{"compound": "Ba11Nb6S28", "space_group": "P1", "method": "r2SCAN+rVV10", "nearest neighbours (S–S) [Å]": 2.09, "nearest neighbours (Nb–S) [Å]": 2.24, "nearest neighbours (Ba–S) [Å]": 3.05}